DFT results

- P impurity occupying Si site 1 in atomic plane 1 of an amorphous Ti0.50(Si,Ge)0.50 contact to Si0.5Ge0.5 (sample 3, neighbouring atoms: 1 Ti, 1 Ge and 2 Si): r2SCAN (VASP, unrelaxed) E_seg relative to the bulk -1.07 eV, Φ_Bn shift -0.154 eV
- sample 16 of silicon contacted by amorphous Ti0.50Si0.50 with the Si atom at site 2 of plane 2 (adjacent to 1 Ti and 3 Si) replaced by B: HSE06 (our DFT code, unrelaxed, k points: 2) E_seg relative to the bulk -0.59 eV, Φ_Bn shift 0.227 eV
- phosphorus dopant replacing silicon at site 1 of atomic plane 5 (coordinated by 4 Si) at the interface between silicon and amorphous Ti0.50Si0.50, sample 17: HSE06 + spin-orbit coupling E_seg relative to the bulk -0.5 eV, Φ_Bn shift -1.011 eV